Computed values

Crystal & Symmetry & Case & Theory & Remark & Result \\
\hline
CdSnBi2 & Fm-3m & - & PBEsol+D3 & - & electronic density of states near the Fermi level (within about 0.2 eV) 0.589 states/eV per atom; avg. Fermi velocity v_F 8.495 10⁵ m/s \\
AlInV₄C₂ & P-6m2 & at 6 gigapascals & r2SCAN & - & electronic density of states near the Fermi level (within about 0.2 eV) 0.592 states/eV per atom \\
GaIn₄Au₃Ba₂ & P-4m2 & -1.5% isotropic strain within the (100) plane & LDA & - & electronic density of states near the Fermi level (within about 0.2 eV) 0.531 states/eV per atom \\
NiPd₂ZrSi₄ & Pm & +1.5% isotropic strain within the (100) plane & MS-B86bl & - & electronic density of states near the Fermi level (within about 0.2 eV) 0.379 states/eV per atom \\
BaScB2O6 & R-3 & - & OFR2 & - & electronic density of states near the Fermi level (within about 0.2 eV) 0.555 states/eV per atom \\
AgSb₂Se₄ & R-3m & - & rev-vdW-DF2 & doubtful & electronic density of states near the Fermi level (within about 0.2 eV) 0.465 states/eV per atom \\
BiInNiPd & P4mm & - & PBEsol & - & electronic density of states near the Fermi level (within about 0.2 eV) 0.420 states/eV per atom; avg. Fermi velocity v_F 5.628 10⁵ m/s \\
Al₂Sc₆O & Fm-3m & - & vdW-DF2 & - & electronic density of states near the Fermi level (within about 0.2 eV) 1.170 states/eV per atom; Hill shear modulus 43.95 GPa; Hill-averaged Young's modulus 110.6 GPa; elastic stiffness constant C11 119.6 GPa; elastic stiffness constant C12 54.49 GPa; elastic stiffness constant C44 53.76 GPa \\
Sn₂Ag₂YCa & P-3m1 & - & PBEsol & - & electronic density of states near the Fermi level (within about 0.2 eV) 0.429 states/eV per atom; Hill shear modulus 33.80 GPa; Hill-averaged Young's modulus 84.34 GPa; elastic stiffness constant C11 132.4 GPa; elastic stiffness constant C12 41.94 GPa; elastic stiffness constant C13 32.42 GPa \\
InCuO & Cmme & at 7.5 GPa & r2SCAN & - & electronic density of states near the Fermi level (within about 0.2 eV) 0.148 states/eV per atom \\
Al₄CuPt₅ & P4/mmm & - & HSE06 & - & electronic density of states near the Fermi level (within about 0.2 eV) 0.196 states/eV per atom \\
SnGaIr₂Fe₄ & P-4m2 & using the Fe₄Ir₂GaGe cell parameters & vdW-DF-cx & - & electronic density of states near the Fermi level (within about 0.2 eV) 0.532 states/eV per atom; near-E_F spin polarization -29.17 %; largest on-site spin moment 2.791 Bohr magnetons \\